DFT results

PBE gives the (010) surface of GeSi (Imm2) (hydrogen-terminated film, 11.9 Å thick) a distance between the slab's top and bottom atomic planes, not counting H of 9.890 angstrom and a closest contact distance among atoms other than hydrogen of 2.360 angstrom.